{"formula": "KAlH4", "sg": "Pnma", "xc": "r2SCAN meta-GGA", "magnetization M [Bohr magnetons per atom]": 0.0}
{"formula": "Zr5MnSb3", "sg": "P-62m", "xc": "r2SCAN meta-GGA", "magnetization M [Bohr magnetons per atom]": 0.0}
{"formula": "MgZnSi2O6", "sg": "C2/c", "xc": "r2SCAN meta-GGA", "magnetization M [Bohr magnetons per atom]": 0.0}
{"formula": "TlAuI2", "sg": "Pnnm, No. 58", "xc": "HSE06 hybrid DFT", "magnetization M [Bohr magnetons per atom]": 0.0}
{"formula": "Cr2VO6", "sg": "P-1", "xc": "r²SCAN+U", "remark": "the magnetic order is undecided", "magnetization M [Bohr magnetons per atom]": 0.6}
{"formula": "Li3Ni2CoO6", "sg": "C2, No. 5", "xc": "r2SCAN meta-GGA", "magnetization M [Bohr magnetons per atom]": 0.0}
{"formula": "Sr5Ta4O15", "sg": "P-3c1, No. 165", "xc": "HSE06 hybrid DFT", "magnetization M [Bohr magnetons per atom]": 0.0}
{"formula": "Li2HfSe2S", "sg": "Immm, No. 71", "xc": "HSE06 hybrid DFT", "magnetization M [Bohr magnetons per atom]": 0.0}